With r2SCAN+rVV10, we obtain for YSb4Te7 [P-3m1] a volume-specific absorption cross-section σ_abs/V of a small sphere in H₂O (400–700 nm) of 9.2 μm²/μm³ and a volume-specific absorption cross-section σ_abs/V of a small sphere in H₂O (700–1350 nm) of 2.3 μm²/μm³.
Calculations on hexagonal SmRh3 intermetallic [#194] with r2SCAN yield a volume-specific absorption cross-section σ_abs/V of a small sphere in H₂O (400–700 nm) of 12 μm²/μm³ and a volume-specific absorption cross-section σ_abs/V of a small sphere in H₂O (700–1350 nm) of 3.3 μm²/μm³.
With r2SCAN, we obtain for tetragonal palladium indium antimonide Pd14InSb [#123] a volume-specific absorption cross-section σ_abs/V of a small sphere in H₂O (400–700 nm) of 18 μm²/μm³ and a volume-specific absorption cross-section σ_abs/V of a small sphere in H₂O (700–1350 nm) of 4.0 μm²/μm³.
With r2SCAN, we obtain for hexagonal Nb3SiS6 [#182] a volume-specific absorption cross-section σ_abs/V of a small sphere in H₂O (400–700 nm) of 10 μm²/μm³ and a volume-specific absorption cross-section σ_abs/V of a small sphere in H₂O (700–1350 nm) of 2.0 μm²/μm³.